crystal & symmetry & system & expt. & functional & remark & result \\
\hline
orthorhombic WMoN2 & Pmm2, No. 25 & neutral nitrogen vacancy (V_N) (next to 2 Mo and 4 W), periodic cell with 32 atoms & - & DFT (PBE) & - & density of states within about 0.4 eV of the Fermi level 0.446 states/eV per atom \\
tetragonal Hg2STe & P-4m2, No. 115 & -0.5% biaxial strain in the (001) plane & - & DFT (PBEsol) & - & theoretical gap between filled and empty levels 0.000 eV \\
trigonal Cs3As2I9 & P-3m1, No. 164 & - & - & r2SCAN meta-GGA & - & volume 43.7 Å³ per atom \\
rock-salt LaSe & Fm-3m & (110) surface, 8.5 Å film & - & DFT (PBEsol) & - & surface energy 1.00 J/m² \\
orthorhombic CdHg2ZnS2Se2 & Pmm2, No. 25 & - & - & r2SCAN meta-GGA & - & lattice constant a 4.147 Å; lattice constant b 8.407 Å; lattice constant c 5.925 Å; density 6.440 g/cm³; mean distance to the nearest neighbour 2.491 Å; mean distance from Cd to its 4 nearest neighbours 2.593 Å \\
Mo2GaC MAX phase & P6_3/mmc, No. 194 & neutral gallium on the molybdenum site (Ga_Mo), periodic cell with 32 atoms & - & DFT (PBEsol) & - & density of states within about 0.4 eV of the Fermi level 0.576 states/eV per atom \\
nickeline (nickel arsenide) & P6_3/mmc, No. 194 & (11-20) surface plane, d_slab = 5.5 Å & - & DFT-LDA & - & work function 5.01 eV \\
hexagonal lanthanum oxide & - & neutral lithium in an interstitial position (Li_i), in-plane strain: +1% biaxial, plane: (0001), cell size: 30 atoms, μ_O at the O-rich limit & - & DFT (PBE) & - & formation energy 1.56 eV \\
tetragonal NaAu2 & I4_1/amd, No. 141 & neutral gold vacancy (V_Au), 24-atom simulation cell, -0.5% equibiaxial strain parallel to (001) & - & revPBE & - & density of states within about 0.4 eV of the Fermi level 0.268 states/eV per atom \\
α-LiGaO2 & R-3m & (11-20) surface, 8.7 Å film & - & MACE-MPA-0 (machine-learned potential) & - & surface energy 1.42 J/m² \\
orthorhombic sodium magnesium fluoride & Cmcm, No. 63 & - & NaMgF3 (neighborite, perovskite type, Pcmn, Pnma): density = 3.058 g/cm³ (X-ray density) & DFT (PBEsol) & - & lattice constant a 2.998 Å; lattice constant b 10.04 Å; lattice constant c 7.343 Å; density 3.135 g/cm³; mean distance to the nearest neighbour 2.049 Å; mean distance from Na to its 8 nearest neighbours 2.427 Å \\
rhombohedral InSbSe3 & R3m, No. 160 & 2D slab, 1 monolayer & - & PET-MAD-S 1.6+D3(BJ) (machine-learned potential) & - & cleavage energy 0.40 J/m² \\
rock-salt KCl & Fm-3m & Se substituting for Cl, 1 in 16 & - & DFT (PBEsol) & - & net spin moment of the cell 1 μB; largest spin moment on one atom 0.350 μB \\
ZrAs2 & Pnma & (001) surface, 4.6 Å film & - & DFT (PBE) & - & mean distance to the nearest neighbour 2.637 Å; distance between the film's outermost nuclei 3.482 Å; shortest distance between two atoms 2.631 Å \\
tetragonal FeCoNi2 & P4mm, No. 99 & (110) surface plane, d_slab = 6.9 Å & - & DFT-LDA & doubtful: it includes the strain energy of another functional's geometry & surface energy 3.33 J/m² \\
silver & - & (10-10) slab, approx. thickness 10 Å, Au instead of the outermost Ag & - & PW91 & - & work function 4.89 eV \\
monoclinic Ti2GeO6 & C2, No. 5 & - & - & DFT (PBEsol) & doubtful & volume 17.1 Å³ per atom \\
monoclinic scandium oxide & C2/m, No. 12 & (100) surface plane, d_slab = 5.6 Å & - & PW91 & - & electron affinity 2.57 eV \\
PtPdSi & I-4m2 & neutral Si-on-Pd antisite, 24-atom cell, from the pure elements & - & DFT (PBEsol) & - & formation energy 1.88 eV \\
trigonal AlBCO & P3m1, No. 156 & 2D slab, number of layers: 2 & - & rev-vdW-DF2 & doubtful & ionization potential 3.97 eV \\
orthorhombic cobalt monoboride & Pnma, No. 62 & (100) surface plane, d_slab = 7.7 Å & - & SevenNet-0 (machine-learned potential) & - & surface energy 2.59 J/m² \\
trigonal NiCuAl & P3m1, No. 156 & (11-20) surface plane, d_slab = 6.7 Å & - & DFT (PBEsol) & - & mean distance to the nearest neighbour 2.392 Å; distance between the film's outermost nuclei 5.710 Å; shortest distance between two atoms 2.323 Å \\
orthorhombic KAgO2 & Cmcm, No. 63 & strontium incorporated on the potassium sublattice (Sr_K), 25% Sr-doped & - & RPBE & - & net spin moment of the cell 0.903 μB; largest spin moment on one atom 0.165 μB \\
rhombohedral VMnO3 & R32, No. 155 & - & - & DFT (PBEsol) & - & volume 10.0 Å³ per atom \\
hexagonal Cu4SeTe3 & P-6m2, No. 187 & - & - & DFT (PBEsol) & - & density of states within about 0.4 eV of the Fermi level 0.494 states/eV per atom \\
trigonal Zn2SSe & P3m1, No. 156 & (11-20) surface plane, d_slab = 7.8 Å & - & DFT-LDA & doubtful: it includes the strain energy of another functional's geometry & surface energy 0.50 J/m² \\
M'-YTaO4 & P2/c & (010) surface, 5.5 Å film & - & DFT-LDA & doubtful: it includes the strain energy of another functional's geometry & surface energy 0.95 J/m² \\
monoclinic InGaSSe & Cm, No. 8 & antimony incorporated on the sulfur sublattice (Sb_S), on 1 of 9 sublattice sites & - & SevenNet-l3i5+D3(BJ) (machine-learned potential) & - & substitution energy 1.56 eV \\
rock-salt CsF & Fm-3m & - & band gap = 9.9 eV (rocksalt) & DFT (PBEsol) & - & theoretical band gap 5.39 eV \\
orthorhombic magnesium silicon phosphide & Pna2_1, No. 33 & (010) surface plane, d_slab = 4.0 Å & - & r²SCAN+rVV10 & - & electron affinity 4.26 eV \\
pyrite-type tin dioxide & Pa-3, No. 205 & (001) surface plane, d_slab = 5.2 Å & - & rigid-ion Morse (force field) & - & surface energy 2.15 J/m² \\
trigonal TaWMo2N4 & P3m1, No. 156 & boron incorporated on the nitrogen sublattice (B_N) (next to 3 Mo and 3 W), 25% B-doped & - & MS2 & - & density of states within about 0.4 eV of the Fermi level 0.282 states/eV per atom \\